Formula & System & Functional & Remark & IIR per cell (E ⊥ surface) [km/mol] \\
\hline
Si(001)-(2×1):H surface (termination intact outside the sites involved) & band of the symmetric Ge-H stretch of GeH3 bonded to Ge (one mode per cell) at the reacting site after the step GeH4(g) → GeH3* + H* (at the two atoms of one dimer (bare Ge and bare Ge)), 2.4 nm² surface cell & rev-vdW-DF2 & not checked against measurements; the product may have lower forms & 29 \\